DFT-r2SCAN predicts that cubic VTi3C4 (Pm-3m, No. 221) has a density of 5.14 g/cm³, an energy above competing phases of 26 meV/atom, a cohesive energy of 7.01 eV/atom and a states at Fermi level of 0.29 per eV per atom. DFT-r2SCAN predicts that monoclinic CuSc3Si3 (C2/m, No. 12) has a density of 3.95 g/cm³, an energy above competing phases of 13 meV/atom, a cohesive energy of 5.06 eV/atom and a states at Fermi level of 0.46 per eV per atom. Experiment gives YSb (Fm-3m) a density of 5.97 g/cm³ (298 K). DFT-r2SCAN gives CsCl-type YSb (Pm-3m, No. 221) a density of 6.36 g/cm³, an energy above competing phases of 457 meV/atom and a states at Fermi level of 0.50 per eV per atom. When PbTi3O7 (P21/m) is measured, the density is 5790 kg/m³ (monoclinic). r²SCAN+rVV10 predicts that PbTi3O7 (P21/m) has a density of 5.80 g/cm³, an energy above competing phases of -4 meV/atom and a cohesive energy of 6.47 eV/atom. DFT-r2SCAN predicts that orthorhombic SnAu2Na3 (Fmm2, No. 42) has a density of 6.91 g/cm³, an energy above competing phases of 26 meV/atom, a cohesive energy of 2.56 eV/atom and a states at Fermi level of 0.24 per eV per atom. DFT-r2SCAN gives orthorhombic Ga7Ni2Y3 (Cmmm, No. 65) a density of 6.61 g/cm³, an energy above competing phases of 25 meV/atom, a cohesive energy of 4.13 eV/atom and a states at Fermi level of 0.44 per eV per atom. r²SCAN+U gives orthorhombic V2HfO6 (Pbcn, No. 60) a density of 6.81 g/cm³ and an energy above competing phases of 18 meV/atom. As measured, SnCu3 (Pmmn) has a density of 8.9 g/cm³ (orthorhombic Cu3Ti type). DFT-r2SCAN predicts that ε-SnCu3 (Pmmn, No. 59) has a density of 9.16 g/cm³, an energy above competing phases of 32 meV/atom, a cohesive energy of 3.70 eV/atom and a states at Fermi level of 0.26 per eV per atom.